α-cristobalite SiO2(101) with 4.9 Q3 silanols (single Si-OH) per nm², reaction O-H* + HfCp(NMe2)3 → O-Hf(NMe2)3* + CpH (first ligand exchange), 1.63 nm² surface cell / r2SCAN+rVV10 / Bader atomic charge Q(O) of the reacting atom in the transition-state structure -1.50 e / Bader atomic charge Q(H) of the reacting atom in the transition-state structure 0.44 e / Bader atomic charge Q(Hf) of the reacting atom in the transition-state structure 2.45 e
Ge, B on a lattice site (B(Ge)), in the q = -1 charge state / HSE (remark: from a small supercell, whose images affect the defect strongly) / diagonal element of the isotropic on-site force-constant matrix of B 11.6 eV/Å²
a-In-Zn-O (cation ratio In:Zn = 1:3), Zn atom (bonded to 3 O and 1 H; to 4 O without the defect; 1.72 Å from the defect) at an O vacancy holding one H (charge +1; as H on metal; the missing O was bonded to 1 In and 3 Zn; nearest metals Zn at 2.0 Å, Zn at 2.0 Å, In at 2.4 Å, Zn at 2.4 Å and Zn at 3.2 Å) / HSE06 on r2SCAN geometries (remark: such values missed their lab check; a learned potential made the glass) / ⁶⁷Zn quadrupolar coupling constant C_Q 16.6 MHz
amorphous organosilicate dielectric (SiCOH) averaging 0.33 methyl groups per silicon atom (simulated as Si30C10O55H30), reaction Si-O + HF → Si-F + H-O of one molecule with one Si-O bond, at one 1.64 Å bond picked for a low transition state, with the attacked Si bonded to 3 O and 1 C, and the leaving O to 2 Si at an angle of 124° to the bond, before the molecule comes / r2SCAN+rVV10 (remark: the glass is a bond-switching model) / net charge on the attacked Si by Bader partitioning 3.15 e / leaving O Bader charge -1.63 e
ring-opening reaction of cyclo[C(CH3)(O)CHCHCHCH]* to adsorbed CH3C(O)CHCHCHCH over Ir(211) / r2SCAN+rVV10//rev-vdW-DF2 (remark: not checked against measurements) / energy of reaction with all species adsorbed separately -0.14 eV
third transition state in the aqueous cleavage of the Si-C bond of SiF-CH2 at a corner of the cage Si4(CH2)6, whose other corners bear H (a cluster model of SiC) by water, 3 further explicit waters, in pure water, associative path; at this point: Si-C breaks and H transfer / B3LYP-D4/C-PCM / distance between the central Si and the leaving C 2.560 Å / modulus of the imaginary frequency ωi 615 cm^-1
gas-phase dissociation SnH(NMe2)2 → Sn(NMe2)2 + H / r2SCAN-D4//ωB97X-D3(BJ) (remark: not checked against measurements) / 0 K bond dissociation energy 1.30 eV
the gas-phase ion-pair formation e⁻ + AsCl2Br → AsCl2⁺ + Br⁻ + e⁻ / ωB97M-V//ωB97X-D3(BJ) (remark: not checked against measurements) / thermodynamic energy threshold E_thr at 0 K 7.86 eV
gas-phase dissociative electron attachment e⁻ + GaH(OiPr) → GaH + OiPr⁻ / PBE0-D3(BJ)//ωB97X-D3(BJ) (remark: not checked against measurements) / thermodynamic energy threshold E_thr at 0 K 0.72 eV
F-terminated m-HfO2(-111) (18.3 F nm⁻²), surface Hf atom (bonded to 3 O and 3 F, and to N of the adsorbate; 2.2 Å below the adsorbate-free surface's top heavy atom) beside intact adsorbed aniline, surface coverage 0.76 nm⁻² / r2SCAN on r2SCAN+rVV10 geometries (remark: the surface is metastable, as it has a lower form; a bond of the surface opens; less sure, as electrons probably drifted into a level that the hole pulls down) / Bader charge of Hf with the core hole (hole charge included) 2.76 e
amorphous Al2O3 with 7.2 OH per nm², reaction MoCl5 → MoCl4* + Cl* at a full inhibitor layer of CF3C2H4SH (bound by CF3C2H4SH + OH* → C3H4SF3* + H2O; 2.7 per nm²), 1.11 nm² cell, gas at 10 Pa / transition-state theory on HSE06-D3(BJ)//r2SCAN+rVV10 (remark: not checked against measurements; from a constrained structure, not a true saddle; one patch of a glass that a learned potential made; the slab has a lower form; with estimated vibrations) / common logarithm of the forward reaction rate coefficient (per second, from the adsorbed state) at 400 °C 1.3
gas-phase reaction Al(CH3)3 + SiH(OSiH3)3 → AlH(CH3)2 + Si(CH3)(OSiH3)3, second reactant: a molecular model of a hydride; surface modeled: silica / transition-state theory with Eckart tunneling on r2SCAN-D4//ωB97X-D3(BJ) (remark: not checked against measurements) / base-10 logarithm of the limiting high-pressure rate constant k∞ in cm³ molecule⁻¹ s⁻¹ at 100 °C -25.8 / base-10 logarithm of the limiting high-pressure rate constant k∞ in cm³ molecule⁻¹ s⁻¹ at 200 °C -23.7 / base-10 logarithm of the limiting high-pressure rate constant k∞ in cm³ molecule⁻¹ s⁻¹ at 300 °C -22.3 / base-10 logarithm of the limiting high-pressure rate constant k∞ in cm³ molecule⁻¹ s⁻¹ at 400 °C -21.3